| compound | symmetry | theory | me* [m_e] |
|---|---|---|---|
| CaIn2O4 | Cmcm | GGA-PBEsol | 0.24 |
| K6OPo2 | P-3m1 | MS-B86bl | 0.25 |